## a-SiO2 (4.1 OH/nm²), reaction O-H* + Hf(NMe2)4 → O-Hf(NMe2)3* + HNMe2 (Hf(NMe2)4 = tetrakis(dimethylamido)hafnium) at a full inhibitor layer of acetic acid (bound by AcOH + OH* → C2H3O2* + H2O; 3.4 per nm²), 1.45 nm² surface unit cell
optB88-vdW//r2SCAN+rVV10 results
remark: not checked against measurements; from a constrained structure, not a true saddle; one patch of a glass that a learned potential made; the slab has a lower form
transition-state energy (relative to the separated reactants): -0.12 eV
activation barrier (from the adsorbed state): 1.15 eV